Calculated properties

| Formula | Case | Functional | Remark | Result |
|---|---|---|---|---|
| CH2CO* dissociation into CH2* and CO* on Ru(10-11) | - | harmonic transition-state theory on r2SCAN+rVV10//rev-vdW-DF2 | the same calculation in rev-vdW-DF2 missed its lab check on barriers; the saddle is mainly another motion than the bond's breaking | log10 k_fwd (s⁻¹) at 200 °C 4.8; log10 k_fwd (s⁻¹) at 300 °C 6.4; log10 k_fwd (s⁻¹) at 400 °C 7.5; log₁₀(k_−1/s⁻¹), reverse step, per site with θ = 1 for each reacting adsorbate, T = 300 °C -0.8; log10 of the reactive uptake coefficient per gas-surface collision at T = 300 °C 0.0 |
| reaction Mo(CH2CHCH2)Cp(CO)2* → Mo(CH2CHCH2)(CO)2* + (Cp)* on Mo(110) precovered with 4.6 NH per nm² | slab area 1.75 × 10⁻¹⁴ cm² per cell | harmonic transition-state theory on r2SCAN+rVV10//rev-vdW-DF2 | the same calculation in rev-vdW-DF2 missed its lab check on clean surfaces' barriers; a lower path may have been missed; only an estimate, as no saddle converged; may be too fast, as any rise to the separated fragments isn't counted; DFT didn't follow the whole path | log10 k_fwd (s⁻¹) at 200 °C -10.6; log10 k_fwd (s⁻¹) at 300 °C -6.4; log10 k_fwd (s⁻¹) at 400 °C -3.5; base-10 logarithm of the reaction probability per incident gas molecule at 300 °C, if not blocked by the layer 0.0 |